Computed values

[DFT-HSE06] CsRb2K2P4 (cesium rubidium potassium phosphide) in C2/m, No. 12: calculated energy gap = 0.6 eV
[DFT-r2SCAN] Sc8CoPd2 intermetallic in C2/m, No. 12: net spin moment = 0.0 μB/atom
[DFT-r2SCAN] Ag4InGa2 intermetallic in P1, No. 1: volume = 18 A^3/atom
[r2SCAN+rVV10] K2ScNpSe4 (potassium scandium neptunium selenide) in P2/m, No. 10: effective mass of electrons = 0.64 mₑ
[r2SCAN+rVV10] CsLiNp2Se4 (cesium lithium neptunium selenide) in Cmcm, No. 63: E_form = -1.8 eV atom⁻¹
[DFT-r2SCAN] La2Pd3PtGa2 intermetallic in P3m1, No. 156: La 5d orbital occupancy per atom = 2.0, DOS-weighted average of E − E_F over occupied La 5d states = -2.70 eV, La 4f orbital occupancy per atom = 0.2, DOS-weighted average of E − E_F over occupied La 4f states = -2.42 eV, Pd 4d orbital occupancy per atom = 9.3, DOS-weighted average of E − E_F over occupied Pd 4d states = -3.38 eV
[DFT-r2SCAN] SmCuPb in P63mc: bulk modulus B_0 = 75 GPa
[DFT-r2SCAN] CaLaPt2Si2 (calcium lanthanum platinum silicide) in P-3m1, No. 164: interband contribution to ε_2 at 3 eV = 5.1, interband contribution to ε_2 at 5 eV = 5.3